crystal, symmetry, theory, remark, result
tetragonal ordered CaIn0.5Ga0.5, "P4/mmm, No. 123", DFT-r2SCAN, -, rigidity modulus 24.9 GPa; elastic modulus 61.9 GPa; Poisson's coefficient ν 0.24; crystal density 4.19 g/cm^3; incompressibility K 39.9 GPa; elastic anisotropy index Aᵁ 2.5
Heusler GaMnRu2, -, DFT-r2SCAN, -, logarithmic volume derivative of the magnetic moment 1.37; incompressibility K 224 GPa
tetragonal GaZnCo2, "P4/mmm, No. 123", DFT-r2SCAN, "With all its spins parallel, the crystal lies 30 meV per spin above this order in r2SCAN, which is far less than in the model. So its spins don't follow the model, and none of these values can be relied on", Weiss constant θ -804 K
zirconium sulfocarbide MAX phase, "P6_3/mmc, No. 194", DFT-r2SCAN, -, resistivity–mean free path product along the worst axis 46.6 ×10⁻¹⁶ Ω m²
CsGaSnTe3, Cmcm, r2SCAN+rVV10, -, "tin 5s band centre (filled states only, Fermi level at zero) -5.94 eV; number of 5p electrons per tin atom in filled states 1.9; number of 5s electrons per tellurium atom in filled states 1.7; tellurium 5s band centre (filled states only, Fermi level at zero) -11.31 eV; number of 5p electrons per tellurium atom in filled states 4.5; tellurium 5p band centre (filled states only, Fermi level at zero) -2.72 eV"
Ti6ZnBi, P-6m2, DFT-r2SCAN, -, unscreened Drude ħω_p 2.22 eV; lowest of the three principal unscreened plasma energies 1.81 eV; lowest plasmon energy 16.70 eV; plasmonic quality factor −ε1/ε2 at 633 nm 0.04; solar absorptance at zero transmittance 42 %; luminous transmittance of a 10 nm thick film 24 %
monoclinic Ga2PdBa3, "C2/c, No. 15", DFT-r2SCAN, -, Pd-site Vzz -14.8 ×10²¹ V/m²; quadrupole asymmetry parameter for palladium 0.34; modulus of the palladium nuclear quadrupole coupling e²Qq/h 236 MHz; max. NQR freq. (Pd) 69.4 MHz; Ga-site Vzz -7.40 ×10²¹ V/m²; quadrupole asymmetry parameter for gallium 0.27
LaSb2P, Pm, r2SCAN+rVV10, -, "number of 3p electrons per phosphorus atom in filled states 3.8; phosphorus 3p band centre (filled states only, Fermi level at zero) -2.38 eV"
cubic TaRuSr2O6, "Fm-3m, No. 225", DFT-r2SCAN, -, unscreened Drude ħω_p 2.21 eV; lowest plasmon energy 0.97 eV; transparency window width above the plasmon energy 1.64 eV; solar absorptance at zero transmittance 78 %; luminous transmittance of a 10 nm thick film 90 %; mean interband ε″ (800–2500 nm) 0.11
Cs2LiSbBr6, Fm-3m, r2SCAN+rVV10, -, occupied Br 4p band center relative to the valence band maximum -1.93 eV
hexagonal InZnPt, "P-62m, No. 189", DFT-r2SCAN, -, average Pt Bader charge -1.24 e; average Zn Bader charge 0.46 e; average In Bader charge 0.78 e
hexagonal CuNi4La, "P-6m2, No. 187", DFT-r2SCAN, -, interband part of Im ε(ω) at a photon energy of 3 eV 12; interband part of Im ε(ω) at a photon energy of 5 eV 7.3